Formula & Space group & Case & Method & Remark & Formation energy E$_f$ [eV] \\
\hline
SnPb$_3$SSe$_2$Te & Pmmm & neutral Se vacancy (V$_\text{Se}$), vs. pure elements, 32 atoms/cell & rSCAN & doubtful: it includes the strain energy of another functional's geometry & 2.29 \\